Crystal & Space group & Functional & Remark & Energy of mixing from Hg2Mg2S3Te and Sn2Mg2S3Te in the P4mm structure [meV/atom] \\
\hline
orthorhombic Mg2HgSnS3Te & Imm2 & DFT (LDA) & doubtful: it includes the strain energy of another functional's geometry & 2.400 \\